DFT results

HSE gives intermetallic BaCuZnIn in R3m an E_form of -0.23 eV atom⁻¹.

r²SCAN predicts that the cesium copper gold oxide Cs2CuAuO4 in Amm2 has an E_form of -1.01 eV atom⁻¹.

OFR2 predicts that CaPb2SbBr2Cl in P4/mmm has an E_form of -1.08 eV atom⁻¹.

GGA-PBEsol gives MgAg2PbSe4 in I-42m an E_form of -0.35 eV atom⁻¹.